DFT results

Task: estimate the scalar-relativistic Hartree-Fock result for an isolated He⁰–Ta⁰ atom pair (pair energy minus the sum of the isolated-atom energies, lowest state found) (remark: not checked against measurements; lacks spin-orbit coupling, which matters here).
Answer: interaction energy (0.6 Å apart) 141.8 eV, interaction energy (0.7 Å apart) 85.38 eV, interaction energy (0.8 Å apart) 53.77 eV, interaction energy (0.9 Å apart) 34.68 eV, interaction energy (1 Å apart) 22.52 eV and interaction energy (1.1 Å apart) 14.58 eV

Task: estimate the r2SCAN meta-GGA result for a Ga atom (bonded to 4 O; 3.96 Å from the defect) at an O vacancy (charge +2; the missing O was bonded to 2 In, 1 Ga and 1 Zn; nearest metals Ga at 2.1 Å, In at 2.4 Å, In at 2.5 Å, Zn at 2.7 Å and In at 3.0 Å) in amorphous In-Ga-Zn oxide (In:Ga:Zn = 4:2:3) (remark: such values missed their lab check; a learned potential made the glass).
Answer: quadrupole coupling C_Q of ⁷¹Ga 15.4 MHz and field-gradient asymmetry η 0.89

Q: What does DD-RSH-CAM give for a vanadium atom occupying a germanium lattice site in α-germanium(II) telluride (R3m) (remark: this method missed its lab check)?
A: The only stable charge is 0.00 e.

Q: What does CCSD(T)//PBE0-D3(BJ) give for the gas-phase reaction Rh(hfac)(chd) → Rh(chd) + hfac (chd: 1,3-cyclohexadiene, hfac: hexafluoroacetylacetonato) (remark: not checked against measurements; a structure keeps a stray imaginary mode)?
A: The bond dissociation enthalpy at 298 K is 499.7 kJ/mol.

Task: estimate the PBEsol + Landauer transport result for the Σ61 (954)[-111] symmetric tilt grain boundary in fcc Rh (remark: the same calculation in r2SCAN missed its lab check).
Answer: specific resistance 0.408 fΩ m², mean electron reflection probability 48.4 % and Landauer conductance per area 1.186 ×10¹⁵ S/m²

Task: estimate the harmonic transition-state theory on rev-vdW-DF2 result for the H-transfer step from adsorbed CH3CC to the Ru(0001) surface, CH3CC* → CH2CC* + H* (remark: this method missed its lab check on barriers).
Answer: log10 of the forward rate constant in s⁻¹ (200 °C) 6.4, log10 of the forward rate constant in s⁻¹ (300 °C) 7.6, log10 of the forward rate constant in s⁻¹ (400 °C) 8.4 and log10 of the backward rate constant in s⁻¹ (300 °C, per site at unit coverages) 7.9

Q: What does HSE06 hybrid DFT give for Gd,Ga-codoped polar orthorhombic (Pca2_1) ZrO2 with Gd on 6.25% and Ga on 6.25% of the cation sites and compensating vacancies on 3.12% of the O sites (zero stress, single Zr28Gd2Ga2O62 SQS, single domain, axis 1 ∥ long axis, axis 3 ∥ P (fluorite reference)) (remark: not checked against measurements; functionals disagree widely)?
A: The piezoelectric constant d33,f of a clamped film (along c) is 9.65 pm/V.

Task: estimate the r2SCAN+rVV10 + harmonic transition-state theory on rescaled rev-vdW-DF2 geometries and vibrations result for inward C diffusion at Nb(110) (1.6 C/nm², most stable site at depth ≤ 2.15 Å → most stable site at 2.15–4.3 Å depth).
Answer: log10 of the rate constant in s⁻¹ (200 °C) -5.5, log10 of the rate constant in s⁻¹ (300 °C) -2.2 and log10 of the rate constant in s⁻¹ (400 °C) 0.1

Task: estimate the r2SCAN + spin-orbit coupling result for L12 Pt3Ag (remark: not checked against measurements).
Answer: product ρλ of resistivity and mean free path (constant mean free path) 7.57 ×10⁻¹⁶ Ω m²

Q: What does rev-vdW-DF2//r2SCAN+rVV10 give for the reaction C6H5S* + H2O → PhSH + OH* at a full inhibitor layer of benzenethiol (bound by PhSH + OH* → C6H5S* + H2O; 4.2 per nm²) on amorphous HfO2 surface with an OH density of 6.7 nm⁻² (simulation cell cross-section 1.19 nm²) (remark: r2SCAN+rVV10 missed its lab check on layers' densities and losses; one patch of a glass that a learned potential made)?
A: The reaction energy (from the separated reactants to the adsorbed products) is -0.74 eV, the reaction energy (from the separated reactants to the separated products) is 0.00 eV and the desorption energy of the gaseous product is 0.74 eV.

Q: What does rev-vdW-DF2 give for B substituting for one Mo atom 2.3 Å beneath the stepped Mo(321) surface (B displaced from the lattice site after relaxation)?
A: The height of B above the clean surface's top atoms is -3.14 Å, the displacement of B from the lattice site is 0.93 Å, the distance from B to the nearest Mo is 2.13 Å, the Bader charge of B is -0.75 e and the largest displacement of a host atom is 1.17 Å.

Task: estimate the HSE06 on r2SCAN geometries result for an In atom (neighbours O at 2.11, 2.12, 2.13 and 2.26 Å; nearest metal In at 3.05 Å; 2.15 Å from the defect) with the most spin in its sphere at an O vacancy (charge +1; the missing O was bonded to 2 In and 1 Ga; nearest metals In at 1.9 Å, In at 2.2 Å, Ga at 2.9 Å, Ga at 3.2 Å and Zn at 3.2 Å) in amorphous InGaZnO4 of low density (5.53 g/cm³) (remark: a learned potential made the glass; this form is never the stable one in HSE06).
Answer: net s spin on the atom (in its PAW sphere) 0.094 electrons, net p spin on the atom (in its PAW sphere) 0.061 electrons and net d spin on the atom (in its PAW sphere) 0.010 electrons

Q: What does HSE06 on r2SCAN geometries give for C-site N impurity at the Lomer edge dislocation with Si core in carborundum (SiC) (F-43m) (Burgers vector 1/2⟨110⟩, line along ⟨110⟩, glide plane (001), core structure: 5/7 ring, one defect per 12.3 Å of line) (remark: the same calculation in r2SCAN missed its lab check in Si; the crystal between the cell's cores is strongly sheared)?
A: The binding energy to the dislocation (positive if they attract, Fermi level 0.34 eV above the valence band) is 0.62 eV and the binding energy to the dislocation (positive if they attract, Fermi level 2.18 eV above the valence band) is 0.62 eV.

Task: estimate the ωB97M-V//ωB97X-D3(BJ) result for the gas-phase dissociative electron attachment e⁻ + HNsBu2 → CH3CH2CH(CH3)NHC(CH3)CH2CH3⁻ + H (parent molecule: di-sec-butylamine) (remark: not checked against measurements).
Answer: thermochemical threshold energy at 0 K 3.83 eV

Task: estimate the HSE06-D3(BJ)//r2SCAN+rVV10 result for the reaction F* + H* → HF(g) (recombinative desorption) at two bonded surface atoms (Ge-F and Ge-H) on otherwise H-covered Si(110) (1.25 nm² cell) (remark: r2SCAN+rVV10 missed its lab check on barriers).
Answer: activation barrier 2.18 eV and reverse barrier (from the adsorbed products) 0.66 eV

Q: What does r2SCAN meta-GGA give for C(Si) in beta-trisilicon tetranitride (P63/m) (net charge -2 e)?
A: The Bader charge of N (one atom 2.9 Å from the defect's centre) is -2.31 e, the Bader charge of Si (one atom 2.9 Å from the defect's centre) is 3.07 e, the Bader charge of Si (mean over 2 atoms 3.1 Å from the defect's centre) is 3.06 e, the Bader charge of Si (one atom 3.4 Å from the defect's centre) is 3.08 e, the Bader charge of N (one atom 3.4 Å from the defect's centre) is -2.31 e and the Bader charge of Si (one atom 3.7 Å from the defect's centre) is 3.08 e.

When TiN (Fm-3m) is measured, the work function is 3.75 eV.
Task: estimate the r2SCAN+rVV10 on rescaled PBEsol geometries result for a (153) slab of titanium(III) nitride (TiN) (Fm-3m) (unreconstructed, vicinal to N-ended (111), lowest-energy edge termination in PBEsol at midway chemical potentials, whose least coordinated atom is N with 3 neighbours, with 1 fewer N atom per period than the crystal and its terraces would have) (remark: not checked against measurements).
Answer: work function 3.81 eV

Task: estimate the transition-state theory on HSE06-D3(BJ)//r2SCAN+rVV10 result for the etch step (*O)2Si(OH)2 + HF(g) → (*O)SiF(OH)2 + *OH (HF breaking the Si-O back bond) on silanol-terminated alpha-quartz SiO2 (0001) surface, 9.7 OH nm⁻², all geminal (1.44 nm^2 surface supercell) (remark: r2SCAN+rVV10 missed its lab check on barriers).
Answer: log10 of the rate of crossing the barrier in s⁻¹ (from the gas at 1 Torr, per free site, 25 °C) -17.5, log10 of the rate of crossing the barrier in s⁻¹ (from the gas at 1 Torr, per free site, 250 °C) -9.0, log10 of the rate of crossing the barrier in s⁻¹ (from the gas at 1 Torr, per free site, 600 °C) -4.4, log10 of the rate constant of crossing the barrier in s⁻¹ (from the adsorbed state, 25 °C) -15.8, log10 of the rate constant of crossing the barrier in s⁻¹ (from the adsorbed state, 250 °C) -3.6 and log10 of the rate constant of crossing the barrier in s⁻¹ (from the adsorbed state, 600 °C) 2.9

Q: What does r2SCAN meta-GGA give for diffusion of the interstitial H along the Σ5 (310)[001] symmetric tilt grain boundary in diamond-cubic Si (defect charge state 0) (remark: not checked against measurements)?
A: The segregation energy from the same defect in bulk Si (negative if bound) is -0.49 eV.

Task: estimate the PBE0-D3(BJ)//ωB97X-D3(BJ) result for the gas-phase ion-pair formation e⁻ + Hdmap → CH2NMe2⁺ + CH3CHOH⁻ + e⁻ (parent molecule: 1-dimethylamino-2-propanol) (remark: not checked against measurements).
Answer: thermochemical threshold energy at 0 K 9.29 eV

Q: What does one-shot HSE06 on r2SCAN+rVV10 orbitals and geometries give for a substrate-free Hf0.5Zr0.5O2 film with a thickness of 6 cation layers, cut parallel to the (010) plane of the polar Pca21 crystal (c as the polar axis, Hf layers alternating with Zr layers, each surface carrying 3 adsorbed H2O per 27 Å²) (remark: the same calculation in r2SCAN+rVV10 missed its lab check)?
A: The surface energy (mean of both faces, relative to the crystal and free H2O at 0 K) is -0.27 J/m2 and the energy change from the bare film (per H2O taken up, negative if favorable) is -1.160 eV.

Q: What does rev-vdW-DF2 give for adsorbed CF3COOH on clean CoSi2(111) with a Si–Co–Si triple layer as the outermost layer (molecular adsorption, coverage 0.91 nm⁻²) (remark: not checked against measurements; distant slab atoms move, so it may depend on the cell's size; at best metastable, as a reacted form is lower in r2SCAN+rVV10)?
A: The adsorption energy (negative if bound) is -0.84 eV.

Task: estimate the DFT (PBEsol) result for P42/nmc tetragonal HfO2, Ba on 6.25% of cation sites, compensating O vacancies on 3.12% of O sites (zero stress, one Hf30Ba2O62 special quasirandom structure (SQS)) (remark: not checked against measurements; the tetragonal cell is distorted, and is tetragonal only on average).
Answer: shortest edge of the pseudocubic cell 5.095 Å, middle edge of the pseudocubic cell 5.120 Å and longest edge of the pseudocubic cell 5.181 Å

Q: What does r2SCAN+rVV10 give for an antiparallel bilayer of PtS2 with its upper layer shifted 1/6 of the cell's long diagonal from AbC CbA stacking (at -2% biaxial strain, sites lettered from the bottom, anions in capitals, AbC AcB is at 1/3) (remark: not checked against measurements)?
A: The energy relative to AbC AcB stacking is 56.80 meV per unit cell, the interlayer spacing between the facing atomic planes is 3.443 Å and the electrostatic potential step (vacuum above minus below) is 12.6 mV.

Task: estimate the r2SCAN meta-GGA result for wurtzite Zn0.67Mg0.33O with uncompensated vacancies on 6.25% of the O sites (stress-free, one quasi-random Zn32Mg16O45 cell) (remark: the same calculation in r2SCAN+rVV10 missed its lab check).
Answer: optical permittivity perpendicular to c 3.94 and optical permittivity along c 4.05

Task: estimate the LAK on r2SCAN geometries result for the Ia-3 phase of In2O3 with tantalum incorporated at 3.12% of its indium sites (9.5×10²⁰ dopants per cm³) (periodic neutral impurity centers of point group 2, first coordination shell of 6 O, pristine r2SCAN lattice vectors, non-SOC calculation) (remark: not checked against measurements; another form is close in energy, and other methods may prefer it).
Answer: Fermi level above the conduction band edge 1.570 eV

Task: estimate the B3LYP-D4/C-PCM result for the aqueous cleavage of the Si-Si bond of Si(SiH3)2(OH)-SiH3 (a cluster model of silicon) by OH⁻ (3 further explicit waters, etchant at 1 mol/L, associative path) (remark: this method missed its lab check).
Answer: Gibbs energy rise at 25 °C (between the two points that set ωB97M-V's barrier) 61.9 kJ/mol

Task: estimate the HSE06 hybrid DFT result for In(Nb) in trigonal lithium metaniobate (remark: the host's gap is unsure).
Answer: transition level above valence band (+1/-2) 1.40 eV and transition level below conduction band (+1/-2) 3.83 eV

Task: estimate the r2SCAN+rVV10 result for the ligand transfer O* + CCl4 → O-CCl3* + Cl*, which hands Cl to a top In atom (originally bonded to 5 O) on bare bixbyite In2O3(111) (1.78 nm² cell) (remark: not checked against measurements).
Answer: adsorption energy before reaction (negative if bound) -0.89 eV

Q: What does r2SCAN+rVV10 give for wurtzite AlN doped with 25% Sb on the cation sites (zero stress, one Al36Sb12N48 special quasirandom structure (SQS)) (remark: this method missed its lab check)?
A: The optical permittivity perpendicular to c is 6.95 and the optical permittivity along c is 7.57.

Q: What does binary-encounter-Bethe (BEB) theory on Hartree-Fock orbitals with an ωB97M-V threshold give for gaseous dmamp (name: 1-dimethylamino-2-methyl-2-propoxyl radical) (remark: not checked against measurements)?
A: The electron energy at the peak of the ionization cross section is 80 eV.

Task: estimate the r2SCAN meta-GGA result for Ta(W) in 2H-tungsten(IV) selenide (P63/mmc) (2H, expt. lattice, -1 charge state).
Answer: Bader charge of Se (mean over 6 atoms 2.6 Å from the defect's centre) -0.63 e, Bader charge of W (mean over 6 atoms 3.3 Å from the defect's centre) 1.05 e and Bader charge of Se (mean over 3 atoms 4.1 Å from the defect's centre) -0.56 e